First-principles data

When a Ga atom (bonded to 4 O; 2.34 Å from the defect) at interstitial H (charge +1; as a hydroxyl; nearest metals Ga at 2.3 Å, Ga at 2.4 Å, Ga at 2.6 Å, Zn at 2.6 Å and Ga at 3.1 Å) in amorphous Ga-Zn-O with Ga:Zn = 5:1 is calculated with DFT (r2SCAN) (remark: such values missed their lab check; a learned potential made the glass), the quadrupole interaction constant C_Q of the ⁷¹Ga nucleus is 18.7 MHz and the quadrupole asymmetry parameter η is 0.87. We ran DFT (r2SCAN) on a Ga atom (bonded to 4 O; 2.62 Å from the defect) at interstitial H (charge +1; as a hydroxyl; nearest metals Ga at 2.4 Å, Zn at 2.4 Å, Ga at 2.6 Å, Ga at 3.1 Å and Ga at 3.3 Å) in amorphous Ga-Zn oxide (Ga:Zn = 2:1) (remark: such values missed their lab check; a learned potential made the glass) and found that its quadrupole interaction constant C_Q of the ⁷¹Ga nucleus is -13.0 MHz and its quadrupole asymmetry parameter η is 0.88. We ran HSE06 on r2SCAN geometries on a Ga atom (with a share of the trapped electrons; neighbours O at 1.95, 1.97 and 1.98 Å; nearest metal Ga at 2.47 Å; 2.58 Å from the defect) at interstitial H (charge -1; as a hydroxyl; nearest metals Ga at 2.4 Å, Ga at 2.4 Å, Ga at 2.6 Å, Ga at 2.6 Å and Ga at 2.6 Å) in amorphous-phase Ga2O3 (remark: such values missed their lab check; a learned potential made the glass; metals trap two of the electrons; includes a lasting rearrangement of the glass) and found that its quadrupole interaction constant C_Q of the ⁷¹Ga nucleus is -24.8 MHz and its quadrupole asymmetry parameter η is 0.44. When a Ga atom (bonded to 5 O; 3.96 Å from the defect) at an O vacancy (charge +2; the missing O was bonded to 3 Ga; nearest metals Ga at 1.6 Å, Ga at 2.3 Å, Ga at 3.0 Å, Ga at 3.2 Å and Ga at 3.3 Å) in amorphous indium gallium zinc oxide with an atomic ratio of In:Ga:Zn = 1:4:1 is calculated with LAK on r2SCAN geometries (remark: such values missed their lab check; a learned potential made the glass; includes a lasting rearrangement of the glass), the quadrupole interaction constant C_Q of the ⁷¹Ga nucleus is -22.3 MHz.